Calculated properties

| crystal | theory | differential O adsorption energy from 1/2 to 1 ML [eV] |
|---|---|---|
| oxygen on a monolayer of W on Mo on W(110) at +1% strain | r²SCAN (VASP, four layers) | -3.74 |